Computed values

Formula & Case & Method & Remark & Shift of the onset of the O K-edge absorption (relative to the same atom without the defect) [eV] & Shift of the centroid of the O K-edge absorption (relative to the same atom without the defect) [eV] \\
\hline
amorphous InGaZnO$_4$ & O atom (of a hydroxyl; neighbours Zn at 1.94 Å (which has 4 O), In at 2.09 Å (5 O); H at 0.972 Å; 0.97 Å from the defect) at interstitial H (charge +1; as a hydroxyl; nearest metals In at 2.6 Å, Ga at 2.7 Å, Zn at 2.7 Å, Zn at 2.8 Å and Ga at 3.0 Å) & r2SCAN with half a core hole & such values missed their lab check; a learned potential made the glass & 1.62 & 1.22 \\